harmonic transition-state theory on RPBE//rev-vdW-DF2 run on elementary step Rh(CH₂CHCH₂)₂* → Rh(CH₂CHCH₂)* + CH₂CHCH₂* on Si-terminated RhSi(011) in the MnP structure (b < a < c setting) finished: log10 of the forward rate constant in s⁻¹ at 200 °C = 10.0, log10 of the forward rate constant in s⁻¹ at 300 °C = 10.7, log10 of the forward rate constant in s⁻¹ at 400 °C = 11.1, log10 kb (s⁻¹ per site, unit coverages) at 300 °C = 2.5
HSE06 on r2SCAN+rVV10 geometries run on ZrO₂ (polar orthorhombic Pca2₁) doped with Sr on 3.12% of the cation sublattice and charge-balanced by vacancies on 1.56% of O sites, εxx = εyy = -1% referred to the polar phase's (111) plane, this phase's own lowest-energy orientation, one SQS realization, Zr₃₁SrO₆₃ (remark: not checked against measurements) finished: highest occupied energy level vs. that of the ferroelectric Pca2_1 film, aligned on the anions = 0.00 eV, conduction band minimum relative to that of the polar Pca21 film (aligned at the anions) = 0.00 eV